First-principles data

Pr3Ru4Ge13 (110) [Pm-3n]; DFT-r2SCAN; surface energy σ 1.11 J/m^2
PaIrSn (110) [F-43m]; DFT-r2SCAN; surface energy σ 1.45 J/m^2
MgS (101) [P4/m]; DFT-r2SCAN (remark: perhaps lowered by a distortion); surface energy σ 0.95 J/m^2
AlSbSiO6 (101) [P4_2nm]; DFT-r2SCAN (remark: may be polar); surface energy σ 1.49 J/m^2
ordered AlSb0.5P0.5 (211) [I-42d]; DFT-r2SCAN; surface energy σ 0.88 J/m^2
HfNi3Cu2 (0001) [R3m], spin-unpolarized; DFT-r2SCAN; surface energy σ 2.13 J/m^2
KLu2CuSe4 (001) [Cmcm]; r2SCAN+rVV10; surface energy σ 0.62 J/m^2
Hf2ZrTa2Fe2Os5Ir3Al5 (10-2) [C2], spin-unpolarized; DFT-r2SCAN; surface energy σ 2.80 J/m^2
V6WRu (112) [I4/mmm]; DFT-r2SCAN; surface energy σ 3.18 J/m^2
ScHf5N4 (11-2) [C2/m]; DFT-r2SCAN; surface energy σ 1.68 J/m^2
Zr2Fe3Ni (21-31) [R-3m]; DFT-r2SCAN; surface energy σ 2.41 J/m^2
AlTaN2 (10-10) [P6_3/mmc]; DFT-r2SCAN; surface energy σ 2.54 J/m^2